Computed values

K2PdZnCdCl8 (Cm)
functional: rev-vdW-DF2
remark: doubtful: it includes the strain energy of another functional's geometry
ΔE_mix vs. C2/m K₂PdZn₂Cl₈ and C2/m K₂PdCd₂Cl₈: 0.590 meV per atom